When a slab model of the orthorhombic Pca21 Hf₀.₅Zr₀.₅O₂ (101) surface (free-standing, 8 cation layers) (polar axis along c, alternating Hf and Zr planes, 1 HF adsorbed per 37 Å² surface cell on each side) is calculated with r2SCAN+rVV10 (remark: not checked against measurements; it may have no barrier to the lower form; only metastable), the effective coordination number in cation layer 7 (counted from the polarization's positive face) is 6.1 and the effective coordination number in cation layer 8 (counted from the polarization's positive face) is 5.5.